{"formula": "CaO", "sg": "Pm-3m", "case": "at 2 GPa", "xc": "WC", "hole effective mass (harmonic mean over directions) [m₀]": 0.708}
{"formula": "Hf2RhPd3", "sg": "P4mm", "xc": "PBEsol", "enthalpy of formation [eV per atom]": -0.74}
{"formula": "rock salt lutetium bismuthide", "sg": "Fm-3m", "case": "-1.5% uniaxial strain along [001]", "xc": "r²SCAN", "wavenumber of the lowest-lying optical phonon at the Brillouin zone centre (negative if imaginary) [cm^-1]": 115.2}
{"formula": "Hf₃Mn₄Al", "sg": "R-3m", "xc": "LAK", "density of states within about 0.2 eV of the Fermi energy [states/eV per atom]": 0.921, "spin polarisation of the electronic states near the Fermi level [%]": -54.53, "largest single-site spin moment (m_max) [μ_B]": 3.459}